formula; space group; system; functional; remark; result
intermetallic Mo3Al5; Cmmm, No. 65; on the lattice of Ta3Al5; DFT-r2SCAN; -; "electron-phonon interaction constant lambda 0.784; mean free path le of conduction electrons at room temperature 2.108 nm"
intermetallic HfRuCoZn; F-43m, No. 216; -; DFT-r2SCAN; -; "electron-phonon interaction constant lambda 0.446; mean free path le of conduction electrons at room temperature 4.326 nm"
Hf3TaN4; Pmm2; +0.75% uniaxial strain along [100]; DFT-PBEsol; -; "electron-phonon interaction constant lambda 0.421; mean free path le of conduction electrons at room temperature 7.107 nm"
intermetallic Pd2Cu3; C2/m, No. 12; -; DFT-r2SCAN; -; "electron-phonon interaction constant lambda 0.090; mean free path le of conduction electrons at room temperature 42.42 nm"
lanthanum aluminum oxide (La3AlO); Pm-3m, No. 221; -; DFT-PBEsol; -; "electron-phonon interaction constant lambda 0.293; mean free path le of conduction electrons at room temperature 8.514 nm"
intermetallic Y2GaAg; Fm-3m, No. 225; -; DFT-r2SCAN; doubtful: two programs disagree under PBEsol; electron-phonon interaction constant lambda 0.350
NbTa2Ge2Si4; C222, No. 21; -; DFT-r2SCAN; -; "electron-phonon interaction constant lambda 0.454; mean free path le of conduction electrons at room temperature 6.656 nm"
intermetallic Ru2IrAg; Pmmm, No. 47; -; DFT-r2SCAN; -; "electron-phonon interaction constant lambda 0.581; mean free path le of conduction electrons at room temperature 3.845 nm"
intermetallic Ir2ZnAl; Fm-3m, No. 225; -; DFT-PBEsol; -; "electron-phonon interaction constant lambda 0.121; mean free path le of conduction electrons at room temperature 38.58 nm"
Ni2AuIn3; Cmmm; -; DFT-r2SCAN; -; "electron-phonon interaction constant lambda 0.298; mean free path le of conduction electrons at room temperature 10.82 nm"
LaOs2B2; Fddd; -; DFT-PBEsol; -; "electron-phonon interaction constant lambda 0.328; mean free path le of conduction electrons at room temperature 6.427 nm"
titanium tungsten carbide (TiW2C2); Immm, No. 71; on the lattice of TiV2C2; DFT-PBEsol; -; "electron-phonon interaction constant lambda 0.690; mean free path le of conduction electrons at room temperature 3.941 nm"
intermetallic IrPtAl2; Cmme, No. 67; on the lattice of IrCuAl2; DFT-PBEsol; -; "electron-phonon interaction constant lambda 0.344; mean free path le of conduction electrons at room temperature 7.700 nm"
tantalum titanium carbide (Ta2TiC3); Immm, No. 71; -; DFT-PBEsol; -; "electron-phonon interaction constant lambda 0.534; mean free path le of conduction electrons at room temperature 6.331 nm"
intermetallic YGa3; Pm-3m, No. 221; -; DFT-PBEsol; -; "electron-phonon interaction constant lambda 0.667; mean free path le of conduction electrons at room temperature 6.922 nm"
titanium tantalum silicide (Ti3TaSi2); Cmmm, No. 65; -; DFT-r2SCAN; -; "electron-phonon interaction constant lambda 0.475; mean free path le of conduction electrons at room temperature 3.068 nm"
ZrMo2Si6; C222; -; DFT-r2SCAN; doubtful; "electron-phonon interaction constant lambda 0.183; mean free path le of conduction electrons at room temperature 10.38 nm"
tantalum molybdenum nitride (TaMo4N5); Amm2, No. 38; -; DFT-r2SCAN; -; "electron-phonon interaction constant lambda 1.064; mean free path le of conduction electrons at room temperature 2.320 nm"
intermetallic PdSn; P213, No. 198; -; DFT-r2SCAN; -; "electron-phonon interaction constant lambda 0.259; mean free path le of conduction electrons at room temperature 7.501 nm"
rutile iridium(IV) oxide; -; +1% uniaxial strain along [110]; DFT-PBEsol; -; "electron-phonon interaction constant lambda 0.157; mean free path le of conduction electrons at room temperature 15.96 nm"
intermetallic Nb3Cu; Cmmm, No. 65; on the lattice of Nb3Pd; DFT-PBEsol; -; "electron-phonon interaction constant lambda 0.647; mean free path le of conduction electrons at room temperature 4.266 nm"
intermetallic AuLi; P213, No. 198; on the lattice of AuZn; DFT-PBEsol; -; "electron-phonon interaction constant lambda 0.426; mean free path le of conduction electrons at room temperature 8.009 nm"
Si2GeAl; Cm, No. 8; -; DFT-r2SCAN; -; "electron-phonon interaction constant lambda 0.738; mean free path le of conduction electrons at room temperature 7.853 nm"
intermetallic SrCuIn; C2/m, No. 12; on the lattice of SrAgIn; DFT-r2SCAN; -; "electron-phonon interaction constant lambda 0.619; mean free path le of conduction electrons at room temperature 4.630 nm"